Calculated properties

Formula	System	Functional	Remark	Change in zero-point energy on sublimation [kJ/mol]
solid Os(C7H7O)(C5H5) (C7H7O has SMILES CC([O-])=C1C=CC=C1)	molecular crystal, P21/c symmetry, primitive-cell Z = 4, hypothetical structure with the Ru analogue as template	rev-vdW-DF2	this method missed its lab check on differences between like compounds	-4.5